DFT results

## TiMo2S6 (Cm), +2% biaxial strain in the (100) plane, other dimensions held
rev-vdW-DF2 results
density of states within about 0.2 eV of the Fermi level: 0.450 states/eV per atom
energy relative to the unstrained cell: 7.384 meV/atom
mean in-plane stress, positive in tension: 3.348 GPa

## Si3GeSn2 (P3m1), -3% biaxial strain in the (0001) plane
LAK results
density of states within about 0.4 eV of the Fermi level: 0.156 states/eV per atom

## ZrGa6 (Fm-3m)
GGA-PBEsol results
formation energy: -0.26 eV per atom

## LaCu3Al2 (P6/mmm), on the lattice of LaAg3Al2
HSE12s results
calculated band gap: 0.00 eV

## Al2NiCu2 (I4/mmm)
vdW-DF results
density of states within about 0.2 eV of the Fermi level: 0.295 states/eV per atom

## TiPt2S2Se4 (P-3m1), -1% biaxial strain in the (0001) plane
rev-vdW-DF2 results
volume: 20.5 Å³ per atom

## In2SbTe3 (P-3m1)
r2SCAN+rVV10 results
density of states within about 0.4 eV of the Fermi level: 0.218 states/eV per atom

## Sn9Ge3Si8 (C2), +2% uniaxial strain along [001]
PET-MAD-S 1.6+D3(BJ) (machine-learned potential) results
volume: 26.7 Å³ per atom

## In7Te (Fm-3m)
OFR2 results
remark: doubtful: the k-mesh, or the interpolation on it, may be too coarse
density of states within about 0.2 eV of the Fermi level: 0.374 states/eV per atom

## Os2As2TeSe (P-1)
GGA-PBEsol results
volume: 18.9 Å³ per atom

## B2Al5P7 (R3m)
r²SCAN results
formation energy: -0.44 eV per atom

## MgZnC (F-43m)
mBJ results
onset of strong absorption (10 per μm): 2.814 eV
reflectance at 589 nm: 26.68 %
refractive index at 589 nm: 3.117
extinction coefficient at 589 nm: 0.232
refractive index at 193 nm: 2.358
extinction coefficient at 193 nm: 2.275

## CaB2O3F2 (P31m)
HSE results
volume: 9.5 Å³ per atom

## manganese aluminum (MnAl) (Pm-3m), +0.75% uniaxial strain along [111]
r²SCAN results
net magnetic moment: 1.59 μB per atom

## Gd2Mn2O7 (C2/m), -2.4% uniaxial strain along [100]
GGA-PBEsol results
density of states within about 0.4 eV of the Fermi level: 0.318 states/eV per atom
spin polarisation near the Fermi level: 85.70 %
largest spin moment on one atom: 6.822 μB
energy relative to the unstrained cell: 3.049 meV/atom
uniaxial stress, positive in tension: -2.629 GPa

## Nb2Co2GaBi (I-42d)
GGA-PBEsol results
hole mass (harmonic mean over directions): 0.684 m_e
shear modulus (Hill average): 81.15 GPa
Young's modulus (Hill average): 209.5 GPa
elastic constant C11: 297.9 GPa
elastic constant C12: 103.7 GPa